Calculated properties

an O vacancy with added F near the interface of Al2O3 on As-terminated In0.5Ga0.5As(001), 5.2 Å into the amorphous Al2O3 from interface 1, the upper As-terminated (001) face of In0.5Ga0.5As against Al2O3 / r2SCAN (remark: one site in one model; a lower structure may be missing; not checked against measurements) / binding energy (positive if bound) relative to interstitial F 4.9 Å into the amorphous Al2O3 (Fermi level at the VBM of In0.5Ga0.5As): 1.67 eV / binding energy (positive if bound) relative to interstitial F 4.9 Å into the amorphous Al2O3 (Fermi level at mid-gap of In0.5Ga0.5As): 1.67 eV / binding energy (positive if bound) relative to interstitial F 4.9 Å into the amorphous Al2O3 (Fermi level at the CBM of In0.5Ga0.5As): 1.67 eV